Computed values

At the transition-state theory on HSE06-D3(BJ)//r2SCAN+rVV10 (no better than guessing on published processes) level, the initial uptake of Hf(NO3)4 with no inhibitor on Cu₂O(100) (native Cu oxide model, 5.6 bridging OH/nm²) vs. a-SiO₂ (4.1 OH/nm²) (precursor supplied at 10 Pa) (remark: r2SCAN+rVV10 missed its lab check on sticking probabilities; first steps on ideal surfaces, not a film's selectivity; one patch of a glass that a learned potential made; the slab has a lower form; this approach missed its lab check on selectivity) shows a log10 of the uptake rate on oxidised Cu over that on SiO₂ at 150 °C of 3.4, a log10 of the uptake rate on oxidised Cu over that on SiO₂ at 250 °C of 4.0 and a log10 of the uptake rate on oxidised Cu over that on SiO₂ at 350 °C of 4.3.